First-principles data

MACE-MPA-0 (machine-learned potential) predicts that the Ta-Al-Cu compound TaAlCu$_{4}$ (space group F$\bar{4}$3m) (remark: without LO-TO splitting) has a top zone-centre optical mode of 343 1/cm.
DFT-PBEsol gives Al$_{2}$ZrO$_{5}$ (aluminum zirconium oxide) (space group Cmcm) an ε(0) of 36.
DFT-HSE06 gives GaAlAsSb (space group Pmc2$_{1}$) ((100) plane strained biaxially by -0.5%) a calculated min. direct gap of 0.886 eV, an energy relative to the unstrained structure of 0.560 meV per atom and a half-trace of the in-plane stress tensor (compression negative) of -0.695 GPa.
DFT-r2SCAN predicts that RbNa$_{2}$Sc$_{3}$Te$_{6}$ (rubidium sodium scandium telluride) (space group Cm) has a directionally averaged hole effective mass (harmonic mean) of 0.335 m0.
SOGGA gives Na$_{2}$CdSTe (space group P3m1) an elastic constant C$_{13}$ of 17.57 GPa, an elastic constant C$_{33}$ of 34.04 GPa, an elastic constant C$_{44}$ of 16.12 GPa, a ν$_{VRH}$ of 0.283, a longitudinal wave velocity of the polycrystalline aggregate of 3.435 km s⁻¹ and a polycrystalline shear wave velocity of 1.890 km s⁻¹.
HISS predicts that Al$_{2}$Ga$_{2}$P$_{3}$As (space group Fmm2) has a maximum zone-centre phonon frequency ω$_{max}$ of the modelled cell of 450.7 1/cm.
GW (G0W0@PBEsol) predicts that AgBSnO$_{4}$ (space group I$\bar{4}$) has a calculated min. direct gap of 2.942 eV.
DFT-r2SCAN predicts that InGa5Al2As8 (space group R3m) has a heat of formation of -0.5 eV atom⁻¹.
optB88-vdW predicts that the In-Al-Zn compound InAlZn$_{2}$ (space group P4/mmm) (remark: doubtful) has a Fermi-surface average of v$_{F}$ of 10.06 10⁵ m/s.
DFT-r2SCAN gives CuGaI$_{4}$ (copper gallium iodide) (space group I$\bar{4}$) (1.5 GPa) (remark: without LO-TO splitting) a top zone-centre optical mode of 217 1/cm.
DFT-r2SCAN gives ScAlN$_{2}$ (scandium aluminum nitride) (space group Pmmm) (remark: without LO-TO splitting) a top zone-centre optical mode of 774 1/cm.
PBEsol+SOC predicts that MnTe (manganese(II) telluride) (space group Cmc2$_{1}$) ([100] axis strained by +2.4%, remaining dimensions unchanged) has a net magnetization of 0.0 Bohr magnetons per atom.